Calculated properties

| Formula | Symmetry | Case | Method | Remark | Result |
|---|---|---|---|---|---|
| monoclinic As2 La3 S1 Sc3 | #8 | - | SevenNet-l3i5 (machine-learned potential) | doubtful: the cells may differ in a second way, such as a distortion that only some of them made, so their differences needn't come from the stated change | K0 54 GPa |
| Hg8Zn4Se6TeS5 | Cm | - | DFT (r2SCAN) | - | average volume per atom 26 Å3/atom |
| orthorhombic Pd6 S1 Te1 | #38 | - | DFT (r2SCAN) | doubtful: it relaxed to a cell whose proportions differ from the given one's by over 8% | average volume per atom 17 Å3/atom |
| SrGeF | R-3m | (11-20) surface, 4.1 Å film | DFT (r2SCAN) | - | surface energy 0.6 J m⁻² |
| monoclinic Ga2 In2 Se3 Te1 | #6 | isolated sheet, thickness of 3 layers | rVV10 | - | cleavage energy Ecl 0.3 J m⁻² |
| LaY3Si4 | Cm | - | rev-vdW-DF2 | - | mean density of states in a window of roughly ±0.4 eV centred on EF 0.608 states/eV per atom |
| Zn3Ta2O8 | C2/c | - | DFT (r2SCAN) | - | E_f -2.4 eV per atom |
| NiAs-type niobium monosulfide | #194 | nitrogen substituting for sulfur, substitution level 1/18 | hybrid DFT (HSE06) | - | mean density of states in a window of roughly ±0.4 eV centred on EF 0.494 states/eV per atom |
| monoclinic S4 Tl4 Zr1 | #12 | calcium substituting for thallium (4-fold site), substitution level 1/12 | DFT (LDA) | doubtful: it includes the strain energy of another functional's geometry | energy of substitution -2.1 eV |
| monoclinic Pt1 Rh4 Ru5 | #6 | neutral ruthenium monovacancy (site 3 of 5), 40-atom supercell, referenced to the pure elements | DFT (r2SCAN) | - | formation energy E_f 1.9 eV |
| orthorhombic Br5 Cs1 Mg1 Rb2 | #71 | - | MACE-MPA-0 (machine-learned potential) | - | average volume per atom 39 Å3/atom |
| monoclinic Co1 Pd2 | #12 | - | DFT-PBEsol | - | mean density of states in a window of roughly ±0.2 eV centred on EF 0.953 states/eV per atom; DOS spin polarization near EF -71.04 %; largest on-site spin moment 2.030 Bohr magnetons |